First-principles data

added Ni atom in a-Zn2SiO4, charge q = +2, average of all cells
functional: r2SCAN
remark: a learned potential made the glass
Bader atomic charge of Ni at the migration starting point: 1.33 e
total magnetic moment in the initial state of migration: 2 μ_B
closest-atom distance from Ni at the starting site for migration: 1.96 Å
E_strain(IS) of the amorphous host, migration: 3.63 eV